Simulation summary

* SrPbGe2O6 [Fm-3m], -0.75% uniaxial deformation along [111]: SevenNet-0 (machine-learned potential) ΔE vs. the undeformed cell 0.594 meV/atom, uniaxial tensile stress (negative in compression) -2.181 GPa
* TmCuGe [P63mc], +2.4% uniaxial strain along [11-20]: SevenNet-0 (machine-learned potential) ΔE vs. the undeformed cell 3.005 meV/atom, uniaxial tensile stress (negative in compression) 2.184 GPa
* Hg4ZnSe2Te3 [R3m], +1.5% [0001]/[1-100] shear strain: LDA ΔE vs. the undeformed cell 0.280 meV/atom, σ_shear 0.194 GPa
* In3Ga4AlAs8 [Pm], +2% biaxial strain in the (010) plane, other dimensions held: PBEsol ΔE vs. the undeformed cell 8.732 meV/atom, half-trace of the in-plane stress tensor (compression negative) 2.798 GPa
* Zr4NbCN4 [R3m], +3.6% biaxial strain in the (0001) plane, other dimensions held: r²SCAN ΔE vs. the undeformed cell 55.77 meV/atom, half-trace of the in-plane stress tensor (compression negative) 19.27 GPa
* Hf3NbO8 [P-4m2], -2.25% biaxial strain in (001), no Poisson relaxation: r²SCAN (remark: doubtful) ΔE vs. the undeformed cell 24.78 meV/atom
* AsTe [Fm-3m], +1.2% [001]/[110] shear strain: HSE06 (remark: doubtful: the k-mesh, or the interpolation on it, may be too coarse) ΔE vs. the undeformed cell 0.029 meV/atom, σ_shear 0.112 GPa
* K2BaIrO5 [Immm], (001) plane strained biaxially by +1%: MACE-MPA-0 (machine-learned potential) ΔE vs. the undeformed cell 1.598 meV/atom, half-trace of the in-plane stress tensor (compression negative) 1.494 GPa